First-principles data

compound, symmetry, case, method, remark, result
Ti2TaNbRu4, P4/mmm, -, DFT-PBE, doubtful, D(E) averaged from about 0.4 eV below to about 0.4 eV above EF 0.798 states/eV per atom
PtTe, R-3m, -, rev-vdW-DF2, -, D(E) averaged from about 0.4 eV below to about 0.4 eV above EF 0.508 states/eV per atom
HfPtSe3Te, Pm, "I_Se defect (site 1 of 3), 16.7% I", optB88-vdW, -, D(E) averaged from about 0.4 eV below to about 0.4 eV above EF 0.444 states/eV per atom
CGeSi2, P-4m2, "Si_C^× defect, 32-atom cell", SCAN, -, D(E) averaged from about 0.4 eV below to about 0.4 eV above EF 0.133 states/eV per atom
C3Ge2Si5, Cm, "Ge_Si^× defect (site 1 of 5), 30-atom cell", DFT (r2SCAN), -, D(E) averaged from about 0.4 eV below to about 0.4 eV above EF 0.157 states/eV per atom
zirconium ditelluride, P-3m1, "Li_i^× defect, 27-atom cell", DFT-PBE, -, D(E) averaged from about 0.4 eV below to about 0.4 eV above EF 0.353 states/eV per atom
TiW, Cmmm, "Mn_Ti defect, 1 in 16", DFT (r2SCAN), -, D(E) averaged from about 0.4 eV below to about 0.4 eV above EF 1.088 states/eV per atom
Al2CoIr, P4/mmm, "Au_Co defect, 25% Au", DFT (r2SCAN), -, D(E) averaged from about 0.4 eV below to about 0.4 eV above EF 0.220 states/eV per atom; spin polarization ratio near the Fermi energy 34.96 %; total magnetization of the cell 2.902 Bohr magnetons; maximum site-projected spin moment 1.180 Bohr magnetons
ordered Zr3Co2Ge0.5Si2.5, Cm, "Sc_Zr defect (site 6 of 6), 8.33% Sc", DFT-PBEsol, -, D(E) averaged from about 0.4 eV below to about 0.4 eV above EF 0.754 states/eV per atom
TaNbC, P3m1, "neutral Ta interstitial, 27-atom cell", SCAN, -, D(E) averaged from about 0.4 eV below to about 0.4 eV above EF 0.350 states/eV per atom
CuAl2-type CrSb2, I4/mcm, "neutral Sb vacancy, 24-atom cell", DFT-PBEsol, -, D(E) averaged from about 0.4 eV below to about 0.4 eV above EF 0.741 states/eV per atom; spin polarization ratio near the Fermi energy 15.20 %; total magnetization of the cell 16.16 Bohr magnetons; maximum site-projected spin moment 2.210 Bohr magnetons
InPd2Sr2, C2/c, -, DFT (LDA), -, D(E) averaged from about 0.4 eV below to about 0.4 eV above EF 0.459 states/eV per atom
NbS4W, P-6m2, under +3% of biaxial strain in the (0001) plane, GFN1-xTB (tight binding), -, D(E) averaged from about 0.4 eV below to about 0.4 eV above EF 0.499 states/eV per atom
CGeTi2 MAX phase, -, "Mo_Ti defect, 1 in 16", DFT (r2SCAN), -, D(E) averaged from about 0.4 eV below to about 0.4 eV above EF 0.422 states/eV per atom
O8PtRu3, Cmmm, "N_O defect (site 2 of 3), 6.25% N", DFT-PBE, "doubtful: the average over energy may be far from the value at the Fermi level itself, and can even change the other way", D(E) averaged from about 0.4 eV below to about 0.4 eV above EF 0.514 states/eV per atom
SSb2Te2, C2/m, "Bi_Te defect (2-fold site), 8.33% Bi", SCAN, -, D(E) averaged from about 0.4 eV below to about 0.4 eV above EF 0.120 states/eV per atom